Simulation summary

Crystal; Symmetry; System; Theory; Result
Sn6STe5; P-3m1; -; hybrid DFT (HSE06); mean atomic volume 31 Å³/atom
NiSbSe; Pmn2_1; -; hybrid DFT (HSE06); DOS within ~0.2 eV of EF 0.458 states/eV per atom
ordered TaSi0.5Ge1.5; P3m1; -; optB88-vdW; heat of formation 0.7 eV atom⁻¹
ordered Ga0.25Al0.75As0.75Sb0.25; P3m1; -2.4% biaxial strain in the (0001) plane; DFT (PBEsol); frequency of the lowest Γ-point optical mode (negative values denote imaginary frequencies) 40.25 1/cm
ordered BCl1.5I1.5; P-6; at 0.5 GPa; HSE06+D3; "lattice parameter along the a axis 6.895 angstrom; c 6.811 angstrom; density ρ 3.012 g/cm³; average nearest-neighbor distance 1.920 angstrom; d_min(I–first shell) 2.105 angstrom; longest I bond length in the first coordination shell 2.105 angstrom"
Ba2Y2O5; C2/m; -; DFT (PBEsol); "polycrystalline shear modulus in the Voigt-Reuss-Hill approximation 43.81 GPa; isotropic Young's modulus in the Voigt–Reuss–Hill (VRH) scheme 115.8 GPa; ν (Hill average) 0.322; longitudinal wave velocity of the polycrystalline aggregate 5.362 km/s; transverse acoustic velocity vT in polycrystalline form 2.749 km/s"
ordered In0.5Ga0.5BiS; Cm; -; r2SCAN+D3(BJ); "lattice parameter along the a axis 12.18 angstrom; b-axis lattice constant 3.978 angstrom; c 7.701 angstrom; density ρ 6.455 g/cm³; average nearest-neighbor distance 2.541 angstrom; conventional unit-cell parameter β 113.2 degrees"
W4NiGaC2; P-6m2; on the lattice of V4NiGaC2; hybrid DFT (HSE06); calculated energy band gap 0.0 eV
Ta2VC3; P-3m1; -; RPA@r2SCAN; heat of formation -0.6 eV atom⁻¹
ordered Sr0.5Ca0.5SnTe0.5S1.5; Pm; -; hybrid DFT (HSE06); "hole effective mass (harmonic mean over directions) 0.482 m₀; ΔE_mix vs. P2/m SrCaSn2Te4 and P2/m SrCaSn2S4 25.91 meV per atom"
ordered Sr0.5Ca0.5TiF5; C2; -; r2SCAN+rVV10; magnetic moment per atom 0.1 μB per atom
ScNi4Cd; F-43m; -; HISS; DOS within ~0.2 eV of EF 0.386 states/eV per atom
Nb2PbC; P6_3/mmc; -; vdW-DF2; frequency of the lowest Γ-point optical mode (negative values denote imaginary frequencies) 42.44 1/cm
ordered RbNa0.5Li0.5Te; P-4m2; on the lattice of Cs2NaLiTe2; hybrid DFT (HSE06); calculated minimum vertical band gap 2.799 eV
Cu3ScAl2O6; C2/m; -; DFT (PBEsol); "relative permittivity εr (electronic contribution, averaged over directions) 5.905; lattice thermal conductivity at 300 K, averaged over x, y and z 16.04 W/m·K; average κL at 300 K (isotopically pure) 16.18 W/m·K; n∞ (orientational average) 2.430"
Ti3Ta3C2N4; P3m1; -; hybrid DFT (HSE06); DOS within ~0.4 eV of EF 0.268 states/eV per atom